{"formula": "Al2Ga2P3As", "sg": "Pm", "case": "2 + 2 superlattice", "xc": "DFT-PBE", "average bond length from Ga to its 4 closest atoms [Å]": 2.412, "average bond length from Al to its 4 closest atoms [Å]": 2.406}